Calculated properties

gaseous MgCl(SMe) (name: chloro(methanethiolato)magnesium) was studied in binary-encounter-Bethe (BEB) theory on G0W0 levels//ωB97X-D3(BJ) (remark: not checked against measurements), where its electron-impact ionization rate coefficient (Maxwellian electrons, kT = 2 eV) equals 5.5e-16 m³/s, its electron-impact ionization rate coefficient (Maxwellian electrons, kT = 3 eV) equals 4.1e-15 m³/s, its electron-impact ionization rate coefficient (Maxwellian electrons, kT = 5 eV) equals 2.4e-14 m³/s and its electron-impact ionization rate coefficient (Maxwellian electrons, kT = 10 eV) equals 1.1e-13 m³/s.